{"formula": "Ir(111), with a quarter layer of O in fcc hollows (2×2)", "case": "N atom (bonded to 2 C and Al; one of 3 alike) of intact adsorbed Al(NMe2)3, coverage 0.98 per nm²", "xc": "r²SCAN ΔSCF on r²SCAN+rVV10 geometries", "remark": "its lab check passed, but had no case like this", "core-level N 1s binding energy (from the Fermi level, calibrated to one measured line) [eV]": 397.69}
{"formula": "AlN(10-10), with one NH2 on each top Al and one H on each top N", "case": "surface N atom (bonded to 2 H and Al, and to Ti of the adsorbate; 0.1 Å above the adsorbate-free surface's top heavy atom; one of 2 alike) beside intact adsorbed TiCl4, coverage 1.08 per nm²", "xc": "r²SCAN ΔSCF on r²SCAN+rVV10 geometries", "remark": "its lab check passed, but had no case like this", "core-level N 1s binding energy (from the vacuum level of the adsorbate-free surface, calibrated to one measured line) [eV]": 402.52, "core-level N 1s binding-energy shift (relative to the substrate's own line) [eV]": 1.65, "initial-state part of the N 1s shift (relative to the substrate's own line) [eV]": 0.90, "final-state (screening) part of the N 1s shift (relative to the substrate's own line) [eV]": 0.75}